RPBE//rev-vdW-DF2 predicts that CH3 on Mo(321) with 3.0 preadsorbed (CH3)3CN per nm² (slab area 1.67 × 10⁻¹⁴ cm² per cell) (remark: the same calculation in rev-vdW-DF2 missed its lab check on clean surfaces; the layer has a lower arrangement that the search missed; the search may have missed a lower arrangement of the layer; the clean surface was searched harder than the layer; the clean surface's cell may differ in width) has a change in E_ads with respect to the pristine surface (positive = less strongly bound) of 0.46 eV.